Calculated properties

Crystal; Symmetry; Theory; Remark; Result
Ga5As3Se3; Pmm2, orthorhombic; r2SCAN; -; elastic Debye temperature θD 282.0 K
Mg2NbPd3; P4/mmm, tetragonal; HSE06; doubtful: it includes the strain energy of another functional's geometry; ΔEf -0.67 eV per atom